formula	space group	theory	result
C20H24CuN2O4	P-1, No. 2	r²SCAN+rVV10	d_NN(H–C) 1.08 angstrom; d_NN(C–O) 1.23 angstrom; d_NN(N–C) 1.33 angstrom; nearest-neighbour spacing d(C–C) 1.38 angstrom; d_NN(N–Cu) 1.94 angstrom
Rb3LiPu2O6	C2/m	r²SCAN+U	d_NN(Li–O) 2.07 angstrom; d_NN(Pu–O) 2.23 angstrom; d_NN(Rb–O) 2.73 angstrom
Ti2CoCu	Fm-3m, No. 225	DFT (r2SCAN)	d_NN(Ti–Co) 2.62 angstrom; d_NN(Ti–Cu) 2.62 angstrom
FrTiVF6	Imma, No. 74	r²SCAN+U	d_NN(Ti–F) 1.96 angstrom; d_NN(V–F) 2.05 angstrom; d_NN(Fr–F) 3.11 angstrom
TiRhGe	Pnma, No. 62	DFT (r2SCAN)	d_NN(Rh–Ge) 2.44 angstrom; d_NN(Ti–Ge) 2.70 angstrom
SmBr2F	R3m, No. 160	r²SCAN+rVV10	d_NN(Sm–F) 2.33 angstrom; d_NN(Sm–Br) 3.03 angstrom
Hf3Ti2Zn	Cmmm, No. 65	DFT (r2SCAN)	d_NN(Hf–Zn) 2.92 angstrom; d_NN(Hf–Ti) 2.94 angstrom
Li3Mn5Cr3O16	Cm, No. 8	r²SCAN+U	d_NN(Mn–O) 1.88 angstrom; d_NN(Li–O) 1.91 angstrom; d_NN(Cr–O) 1.97 angstrom
Cs2CuCrSe4	Fddd, No. 70	r²SCAN+rVV10	d_NN(Cr–Se) 2.28 angstrom; d_NN(Cu–Se) 2.39 angstrom; d_NN(Cs–Se) 3.58 angstrom
sodalite-type Cd4Al6O12Te	-	DFT (r2SCAN)	d_NN(Al–O) 1.76 angstrom; d_NN(Cd–O) 2.21 angstrom; d_NN(Cd–Te) 2.80 angstrom
CaGa3Al4	P4/mmm, No. 123	DFT (r2SCAN)	nearest-neighbour spacing d(Ga–Ga) 2.47 angstrom; d_NN(Ga–Al) 2.59 angstrom; d_NN(Ca–Ga) 3.37 angstrom
La2Sc4Si3O2	I4/mmm, No. 139	DFT (r2SCAN)	d_NN(Sc–O) 2.16 angstrom; d_NN(La–O) 2.64 angstrom; d_NN(Sc–Si) 2.81 angstrom
Sr4InGa2	R-3m, No. 166	DFT (r2SCAN)	d_NN(Sr–Ga) 3.37 angstrom; d_NN(Sr–In) 3.43 angstrom
Ba2BiV3O11	P21/c	DFT (r2SCAN)	d_NN(V–O) 1.66 angstrom; d_NN(Bi–O) 2.23 angstrom; d_NN(Ba–O) 2.76 angstrom
CaFeIn5	P4/mmm, No. 123	DFT (r2SCAN)	d_NN(Fe–In) 2.77 angstrom; nearest-neighbour spacing d(In–In) 2.98 angstrom; d_NN(Ca–In) 3.28 angstrom
CeYC2Br2	Cm	r²SCAN+rVV10	nearest-neighbour spacing d(C–C) 1.33 angstrom; d_NN(Y–C) 2.33 angstrom; d_NN(Ce–C) 2.40 angstrom; d_NN(Y–Br) 2.89 angstrom; d_NN(Ce–Br) 2.99 angstrom